Calculated properties

With CHGNet 0.3.0 (machine-learned potential), we obtain for scandium nickel indium oxide (Sc2NiInO6) in R3, #146 (remark: without LO-TO splitting) a highest Γ-point phonon frequency of 548 cm-1. With GGA-PBEsol, we obtain for iridium platinum nickel silicide (IrPt4Ni3Si4) in Pm, #6 a cell volume per atom of 12.8 Å3/atom.